Ga₄B₃N₇ in R3m by r2SCAN meta-GGA → calculated minimum direct band gap 3.125 eV
C7H6N4O in P-1 by HSE06+D3 → calculated minimum direct band gap 3.187 eV
Ge₃AsO₄F₃ in P1 by HSE06 hybrid DFT → calculated minimum direct band gap 4.946 eV
AuCoO₂ in P6₃/mmc, -2.25% uniaxial strain along [0001] by HSE06 hybrid DFT → calculated minimum direct band gap 2.210 eV, total energy per atom referenced to zero strain 7.685 meV per atom, uniaxial stress σ (positive in tension) -10.11 GPa
C20H28F2O4 in P21/c by DD-r²SCANH → calculated minimum direct band gap 7.225 eV
oxammite (C₂H₁₀N₂O₅), +0.8% biaxial strain in the (100) plane by RS-DDH → calculated minimum direct band gap 7.534 eV
Al2STe2 in Imm2 by HSE06 hybrid DFT → calculated minimum direct band gap 3.450 eV
strontium metatantalate in P4/mmm by rVV10 → calculated minimum direct band gap 2.856 eV; vs experiment: SrTa2O6 (orthorhombic, Pnma): band gap = 4.4 eV
C₃H₂₀N₄O₁₀ in Fmm2, at 4 GPa by r²SCAN+D3(BJ)-ATM → calculated minimum direct band gap 5.942 eV
PbMg₂As₂O₈ in R3̄ by revM06 → calculated minimum direct band gap 7.712 eV
C2H7N3O2 in P-1, at 2 GPa by rVV10 → calculated minimum direct band gap 3.397 eV
C₁₄H₄S₁₂ in P1̄ by DD-r²SCANH → calculated minimum direct band gap 2.722 eV